Calculated properties

Calculations on a neutral Si vacancy in TiSi (space group Pnma, No. 62) (referenced to elemental Si) with RPBE on rescaled r2SCAN geometries (remark: not checked against measurements) yield an E_form of 2.5 eV.
With RPBE on rescaled r2SCAN geometries, we obtain for a neutral Al vacancy in RhAl (space group Pm-3m, No. 221) (referenced to elemental Al) (remark: not checked against measurements) an E_form of 1.8 eV.
With r2SCAN+rVV10 on rescaled r2SCAN geometries, we obtain for a neutral W vacancy in WN (space group Pm-3m, No. 221) (referenced to elemental W) (remark: not checked against measurements) an E_form of 4.3 eV.
With r2SCAN+rVV10 on rescaled r2SCAN geometries, we obtain for a neutral Al vacancy in Ni2Al3 (space group P-3m1) (the lowest of the inequivalent Al sites, removed Al referred to the pure element) (remark: not checked against measurements) an E_form of 3.3 eV.
Calculations on a neutral Al vacancy in Ti2AlN (space group P63/mmc, No. 194) (referenced to elemental Al) with DFT-r2SCAN (remark: not checked against measurements) yield an E_form of 3.3 eV.
With DFT-r2SCAN, we obtain for a neutral B vacancy in TaB2 (space group P6/mmm, No. 191) (referenced to elemental B) (remark: not checked against measurements; the real crystal is probably full of vacancies, unlike this ideal one) an E_form of -0.6 eV.
Calculations on a neutral Ti vacancy in TiAlN2 (space group I41/amd, No. 141) (reconstructed geometry, one Al leaves its site to form an antisite Al_Ti, μ_Ti = μ(pure Ti)) with DFT-r2SCAN (remark: not checked against measurements) yield an E_form of 2.2 eV.
Calculations on a neutral Al vacancy in Ti2AlC (space group P63/mmc, No. 194) (referenced to elemental Al) with RPBE on rescaled r2SCAN geometries (remark: not checked against measurements) yield an E_form of 2.8 eV.
Calculations on a neutral vacancy in Pt (space group Fm-3m, No. 225) with PBEsol on rescaled r2SCAN geometries (remark: not checked against measurements; run without spin, though r2SCAN would give the crystal moments) yield an E_form of 0.8 eV. In experiments on Pt (fcc, Fm-3m), the vacancy formation energy is 1.3 eV.
With PBEsol on rescaled r2SCAN geometries, we obtain for a neutral Si vacancy in IrSi (space group Pnma, No. 62) (referenced to elemental Si) (remark: not checked against measurements) an E_form of 3.6 eV.
Calculations on a neutral Al vacancy in OsAl (space group Pm-3m, No. 221) (reconstructed geometry, one Os leaves its site to form an antisite Os_Al, μ_Al = μ(pure Al)) with RPBE on rescaled r2SCAN geometries (remark: not checked against measurements) yield an E_form of 2.9 eV.